Simulation summary

Task: estimate the r2SCAN on HSE06 geometries result for a substitutional Sn dopant adjacent to a C interstitial defect in Si (charge +1, spin 1/2, about Cs symmetry, nucleus: Si with 1 C at 1.78 Å and 3 Si at 2.31 to 2.65 Å, 1.78 Å from the atom with the most spin) (remark: sensitive to the k-mesh).
Answer: atomic spin population (Voronoi partitioning) 0.005 electrons